compound; symmetry; system; method; remark; result; measured
Ag1 Al4 Cu3 O8; R-3m; -; DFT-HSE06; -; volume per atom 10.2 Å³/atom; -
Ge2 Ni1 Si2 Zr3; Pmm2; -; DFT-r2SCAN; -; "lattice constant a 3.812 Å; b 7.065 Å; c 5.109 Å; crystallographic density Dx 6.442 g/cm3; mean nearest-neighbor separation 2.559 Å; distance from nickel to the closest atom in its first coordination shell 2.392 Å"; -
P; Pa-3; at a pressure of 4.5 GPa; rev-vdW-DF2; -; theoretical VBM–CBM gap 0.00 eV; P (black phosphorus) at ambient pressure: band gap = 0.3 eV (layered)
Pd1 Pt3 Se8; R-3m; -; r2SCAN+D3(BJ); -; electronic DOS in a window of about ±0.4 eV centered on the Fermi energy 0.133 states/eV per atom; -
Ba1 Er1 O8 P2; P-3m1; -; MACE-MPA-0 (machine-learned potential); -; volume per atom 16.7 Å³/atom; -
Ga5B3N7Sb; P3m1; -; DFT (LDA); doubtful: it includes the strain energy of another functional's geometry; formation energy per atom -0.58 eV/atom; -
SrCu2Si2; I4/mmm; at 16 GPa; DFT-PBEsol; -; "R(589 nm) 43.38 %; real part of the complex refractive index at 589 nm 2.157; absorption index k at 589 nm 2.296; real part of the complex refractive index at 193 nm 1.498; absorption index k at 193 nm 1.887"; -
Ba1 Ga6 Pd1; P4/mmm; (001) biaxial strain, ε = -1%; PET-OMAD-S (machine-learned potential); -; "energy relative to the unstrained structure 1.365 meV atom⁻¹; ⟨σ∥⟩ (tension positive) -1.121 GPa"; -